Calculated properties

At the binary-encounter-Bethe (BEB) theory on G0W0 levels//ωB97X-D3(BJ) level, gaseous AsS2 (name: arsenic disulfide) (remark: not checked against measurements) shows a total electron-impact ionization cross section at 10 eV of 0.104 Å², a total electron-impact ionization cross section at 12 eV of 1.05 Å², a total electron-impact ionization cross section at 15 eV of 3.19 Å², a total electron-impact ionization cross section at 20 eV of 6.16 Å², a total electron-impact ionization cross section at 30 eV of 9.70 Å² and a total electron-impact ionization cross section at 50 eV of 11.8 Å².
According to harmonic transition-state theory on rev-vdW-DF2, Mo(CO)₆* → Mo(CO)₅* + CO* on tetragonal MoSi₂(112) (Si-terminated) with 4.8 CH₃/nm² preadsorbed (1.65 nm² surface supercell) (remark: this method missed its lab check on clean surfaces' barriers; the surface itself rearranges; the layer rearranges into a higher form than its reference, and a lower one may exist; may be too fast, as any rise to the separated fragments isn't counted) has a log10 of the forward rate constant in s⁻¹ (200 °C) of -18.8, a log10 of the forward rate constant in s⁻¹ (300 °C) of -13.6, a log10 of the forward rate constant in s⁻¹ (400 °C) of -10.0 and a log10 of the reaction probability per collision from the gas (300 °C, if the layer doesn't block it) of -27.8.
At the G0W0@ωB97X-D3(BJ)//ωB97X-D3(BJ) level, gaseous GeCl3(NMe2) (name: trichloro(dimethylamino)germane) (remark: not checked against measurements) shows a binding energy of occupied level 13 (counted from the highest, with levels of like energy grouped) of 21.2 eV, a binding energy of occupied level 14 (counted from the highest, with levels of like energy grouped) of 23.5 eV, a binding energy of occupied level 15 (counted from the highest, with levels of like energy grouped) of 25.1 eV, a binding energy of occupied level 16 (counted from the highest, with levels of like energy grouped) of 26.1 eV and a binding energy of occupied level 17 (counted from the highest, with levels of like energy grouped) of 28.4 eV.
According to r²SCAN, an In atom (neighbours O at 2.13, 2.13, 2.13, 2.17, 2.34 and 2.51 Å; nearest metal Ga at 3.17 Å; 4.41 Å from the defect) at an O vacancy holding one H (charge 0; as H on metal; the missing O was bonded to 3 Ga; nearest metals Ga at 1.6 Å, Ga at 1.9 Å, Ga at 2.3 Å, In at 3.3 Å and In at 3.7 Å) in amorphous In-Ga oxide (In:Ga = 1:2) (remark: not checked against measurements; a learned potential made the glass; it may ionize in a larger cell; this method's Ga and In couplings were 30 to 70% too small in two measured radicals; the isotropic part lacks core polarization; this form is never the stable one in HSE06) has an isotropic ¹¹⁵In hyperfine coupling of 255 MHz, a principal ¹¹⁵In hyperfine value (smallest in size) of 252 MHz, a principal ¹¹⁵In hyperfine value (middle in size) of 252 MHz and a principal ¹¹⁵In hyperfine value (largest in size) of 260 MHz.
At the HISS level, a near-interface oxygen vacancy in the a-Al₂O₃/ZnO(112̄0) stack (2.3 Å into the ZnO from interface 1, total charge 0, reaction: the O vacancy + H2 → 2 H on its cations) (remark: one path at one site in one model; more than one step, with one saddle converged; not checked against measurements) shows an energy of the transition state relative to the neutral site alone and H2 in the gas of 2.12 eV.
At the PBE0-D3(BJ)//ωB97X-D3(BJ) level, the reactant complex of the gas-phase abstraction Ru(CH3)Cp(CO)2 + O → Ru(CH2)Cp(CO)2 + OH (spin triplet) (remark: not checked against measurements) shows an enthalpy at 298 K relative to the separated reactants of -22.8 kJ/mol.
According to HSE06 ΔSCF, an N atom (bonded to 3 Ga at 1.81 to 1.88 Å; 3.0 Å from the defect's centre; 1.0 Å into the GaN from the interface at the N face (000-1) of GaN) at an N vacancy (charge +1; 3.3 Å into the GaN from the interface at the N face (000-1) of GaN) in a stack of Si3N4 on the polar faces of GaN (remark: atoms' shifts narrowly missed their lab check; one small model of the interface) has a core-level N 1s binding-energy shift (relative to the mean line inside the GaN without the defect) of -0.16 eV.
At the PBEsol on r2SCAN geometries level, Pt diffusion via vacancies in ZrSi₂ (Cmcm) (replacing Zr, paired with a vacancy on the Zr sublattice, axis lengths c < a < b) (remark: the same calculation in r2SCAN missed its lab check) shows an activation energy of diffusion at a fixed vacancy concentration of 3.50 eV.
At the HSE06 on r2SCAN+rVV10 geometries level, HfO₂ + 18.8 at.% Tb (cation basis), orthorhombic Pbca, antipolar, with 4.69% of O sites empty to balance the dopant charge (fully relaxed, single Hf₂₆Tb₆O₆₁ SQS) (remark: not checked against measurements; the polar phase is strongly distorted; a more distorted form of the stress-free antipolar phase is lower; 4f levels left out) shows a highest filled level relative to the polar Pca21 phase's (aligned at the anions) of -0.15 eV and a lowest empty level relative to the polar Pca21 phase's (aligned at the anions) of -0.30 eV.
At the PBEsol on r2SCAN geometries level, Cr diffusion via vacancies in RuSi (Pm3̄m) (substitutional on the Ru site, paired with V_Ru) (remark: not checked against measurements; an upper bound; sensitive to the numerical settings; activation energies built on it missed their lab check) shows a migration barrier (in all three dimensions) of 3.59 eV and a top of the highest hop in which the guest moves (above the lowest guest-vacancy pair) of 3.34 eV.
At the PBEsol on r2SCAN+rVV10 geometries level, an MFM capacitor at V = 0 (film: Pca21 HfO₂ (001), both electrodes: Mo (110)) (8 cation planes thick, bcc Mo strained to fit the film, abrupt single-domain model, polarization counted from cubic fluorite, polarized from bottom to top, with one O moved from the film's outermost layer into the electrode at the top interface, one per 79 Å², neutral cell) (remark: the same calculation in r2SCAN+rVV10 missed its lab check) shows an energy to move that O into the electrode of 2.42 eV.
At the r²SCAN level, the vacancy-S pair (VO–SO) in polar orthorhombic HfO₂ (Pca2₁) (in the lowest-energy configuration along its migration path) (remark: a rival form or path lies close; not checked against measurements) shows a lowest principal value of the elastic dipole (positive if it expands the crystal) (charge 0) of -1.3 eV, a middle principal value of the elastic dipole (positive if it expands the crystal) (charge 0) of 8.8 eV and a highest principal value of the elastic dipole (positive if it expands the crystal) (charge 0) of 21.6 eV.
According to r²SCAN, the Sc-C pair (ScHf–CO) in ordered Hf₀.₅Zr₀.₅O₂ (Pc) (alloy with ordered site occupancies, energetically preferred defect structure taken separately for each charge) (remark: not checked against measurements) has a lowest principal value of the elastic dipole (positive if it expands the crystal) (charge -1, Fermi level at the valence band top) of -1.5 eV, a middle principal value of the elastic dipole (positive if it expands the crystal) (charge -1, Fermi level at the valence band top) of 15.2 eV and a highest principal value of the elastic dipole (positive if it expands the crystal) (charge -1, Fermi level at the valence band top) of 16.7 eV.
At the ωB97X-D3(BJ) level, the gas-phase RuCl₂(CO)₂ + CH₄ → RuH(CH₃)Cl₂(CO)₂ oxidative addition transition state (step 1 of the 2-step singlet mechanism) shows a C-H distance (bond that the reaction breaks) of 1.10 Å, a C-H Mayer bond order (bond that the reaction breaks) of 0.99, a Ru-C distance (bond that the reaction forms) of 3.59 Å, a Ru-C Mayer bond order (bond that the reaction forms) of 0.03, a Ru-H distance (bond that the reaction forms) of 3.26 Å and a Ru-H Mayer bond order (bond that the reaction forms) of 0.00.
At the GGA-PBEsol level, the band of the antisymmetric deformation of CH3 bonded to Si (6 modes per cell) at the reacting site before the step O-SiMe3* + MoO2Cl2 → O-MoO2Cl* + SiMe3Cl (earlier: SiMe3(NMe2) binds at O-H and loses NMe2 as HNMe2) on α-cristobalite SiO₂(101) surface with 4.9 single silanol groups per nm² (1.6 nm² supercell) (remark: such values missed their lab check in r2SCAN+rVV10) shows a harmonic wavenumber (intensity-weighted mean) of 1388 cm-1.
According to optB88-vdW//rev-vdW-DF2, Al(CH3CH(CH2)CH3)(acac) adsorbed on Al/Ru-terminated RuAl(110) (acac: acetylacetonate) (remark: the same calculation in rev-vdW-DF2 missed its lab check) has a formation energy (against Al(s), CH4(g), H2O(g) and H2(g)) of 3.38 eV.
At the r2SCAN+rVV10 level, P (Cmce) (black-phosphorus type, lattice parameters a < c < b, shear system (010)[101], other five stress components relaxed) shows a distance between the P-P neighbours that the load stretches most (at 14% shear strain) of 2.250 Å, a distance between the P-P neighbours that the load stretches most (at 15.8% shear strain) of 2.250 Å and a distance between the P-P neighbours that the load stretches most (at 17.5% shear strain) of 2.251 Å.
At the LAK on r2SCAN geometries level, an In atom (bonded to 5 O; 2.59 Å from the defect) at interstitial H (charge -1; as a hydroxyl; nearest metals Ga at 2.4 Å, Ga at 2.5 Å, In at 2.6 Å, Ga at 3.0 Å and Ga at 3.1 Å) in amorphous InGaO_x (In/Ga = 1/5) (remark: such values missed their lab check, which had only other elements; a learned potential made the glass; metals trap two of the electrons, and in HSE06 such forms are almost never as stable as charge +1) shows a quadrupole coupling C_Q of ¹¹⁵In of -241 MHz.
At the DD-PBE0 level, an O vacancy holding one H in amorphous In-Sb oxide (In:Sb = 5:1) (mean over sites) (remark: a learned potential made the glass; not checked against measurements; leaves out levels buried in the valence band, so may be too shallow; some of its traps are shallow in r2SCAN, and may ionise in a larger cell) shows a filled Kohn-Sham defect level relative to the conduction band minimum (charge -1) of -1.52 eV.
According to HSE06 on r2SCAN geometries, an O atom (bonded to 2 In and 2 Zn; 3.24 Å from the defect) at an O vacancy (charge +2; the missing O was bonded to 3 In; nearest metals In at 2.3 Å, In at 2.7 Å, In at 2.8 Å, Zn at 2.9 Å and Zn at 3.0 Å) in amorphous InZnO_x (In/Zn = 2/1) (remark: such values missed their lab check; a learned potential made the glass; includes a lasting rearrangement of the glass) has a quadrupole coupling C_Q of ¹⁷O of 1.12 MHz.
According to transition-state theory on HSE06-D3(BJ)//r2SCAN+rVV10, the reaction GaCl3(g) → GaCl2* + Cl* (dissociative adsorption) at the two atoms of one dimer (bare As and bare As) on clean InAs(001)-(2×4)β2 (top dimer, 2.96 nm² surface cell) (remark: r2SCAN+rVV10 missed its lab check on barriers; a lower path may exist) has a log10 of the rate of crossing the barrier in s⁻¹ (from the gas at 1 Torr, per free site, 550 °C) of 0.5, a log10 of the rate of crossing the barrier in s⁻¹ (from the gas at 1 Torr, per free site, 700 °C) of 0.7, a log10 of the rate constant of crossing the barrier in s⁻¹ (from the adsorbed state, 400 °C) of -2.2, a log10 of the rate constant of crossing the barrier in s⁻¹ (from the adsorbed state, 550 °C) of 0.6 and a log10 of the rate constant of crossing the barrier in s⁻¹ (from the adsorbed state, 700 °C) of 2.6.
According to HSE, W_Te defect in a free-standing 2H-MoTe₂ monolayer (remark: such values missed their lab check) has a transition level above valence band (0/-1) of 1.09 eV, a transition level below conduction band (0/-1) of 0.48 eV and a transition level relative to the vacuum level (0/-1) of -4.13 eV.
At the harmonic transition-state theory on RPBE//rev-vdW-DF2 level, surface SiH₃CH₃ splitting into CH₃ and SiH₃, all adsorbed, on Ni/Si-terminated NiSi(111) precovered with 1.9 acac per nm² (1.54 nm² cell, acac: acetylacetonate) (remark: only an estimate, as no saddle converged) shows a log10 of the backward rate constant in s⁻¹ (300 °C, per site at unit coverages) of -9.6 and a log10 of the reaction probability per collision from the gas (300 °C, if the layer doesn't block it) of -22.1.
According to PBEsol ΔSCF on HSE06 geometries, an added N atom (bonded to 1 H at 1.01 Å and 2 Si at 1.68 to 1.71 Å; 1.1 Å into the Si from the interface) at a regular Si-Si bond with added NH (charge 0; 1.2 Å into the Si from the interface) in a stack of Si(001) with an overlayer of SiO₂ (model 3) (remark: atoms' shifts narrowly missed their lab check; one small model of the interface) has a core-level N 1s binding energy (from the valence band maximum of Si, calibrated to one measured line) of 397.45 eV.